First-principles data

WC gives RbMgCl3 (Pm-3m) (+1% biaxial strain in the (110) plane) (remark: without LO-TO splitting) a highest phonon wavenumber at q = 0 (without LO–TO splitting) of 291 cm^-1. GGA-PBEsol gives Ti₃HfSi₂C₆ (P3m1) (+1.5% biaxial strain in the (0001) plane) (remark: without LO-TO splitting) a highest phonon wavenumber at q = 0 (without LO–TO splitting) of 785 cm^-1. PBEsol+DMFT predicts that Ti4C2GeCd (P-6m2) has a largest persistent d-electron local moment in the paramagnet of 0.096 μ_B, a highest instantaneous on-site magnetic moment of the d electrons of 1.567 μ_B and a ratio of the quasiparticle effective mass to the band mass of 1.113. MACE-MPA-0 (machine-learned potential) predicts that Zn₂RhBa (R3̄m) has a stiffness matrix element C44 of 11.94 GPa, an isotropic Poisson ratio (VRH) of 0.338, a polycrystalline P-wave velocity of 3.343 km s⁻¹, a transverse wave speed c_T in a polycrystalline solid of 1.654 km s⁻¹ and a Debye temperature (elastic) of 191.1 K. GGA-PBEsol gives In₃ScCd₂O₈ (R3̄m) a compression modulus of 143 GPa. PET-OMAD-S (machine-learned potential) gives Tl2AlH5 (P4/mmm) (remark: without LO-TO splitting) a highest phonon wavenumber at q = 0 (without LO–TO splitting) of 1414 cm^-1. OFR2 predicts that Sn2Si7C (R3m) has a theoretical band gap of 0.00 eV. PBEsol+SOC predicts that VHfCo₂ (P4/mmm) has a DOS within ~0.4 eV of E_F of 1.069 states/eV per atom, a largest local magnetic moment (spin contribution) of 1.116 μ_B and a maximum absolute m_orb over all atomic sites of 0.053 μ_B. GGA-PBEsol gives Zn₄Mo (Im3̄m) a minimum optical phonon frequency ω_min at the Γ point (imaginary modes negative) of -65.51 cm^-1. r²SCAN gives Ca₂C₄N₄SeS₃ (P1) a formation energy per atom of -0.52 eV per atom. r²SCAN predicts that GaCu₂Zr (Fm3̄m) (-2.25% uniaxial strain along [111]) has a volume per atom of 14.6 A^3/atom. GGA-PBEsol predicts that Si₃N₂O₃ (Cmcm) has a calculated density of 3.765 g/cc, a mean distance to the closest neighbouring atom of 1.781 Å, a lattice parameter along the a axis of 3.490 Å, a unit cell dimension b of 8.960 Å, a cell parameter along the c axis of 9.042 Å and an avg. NN distance at the Si site (6 neighbors) of 1.850 Å.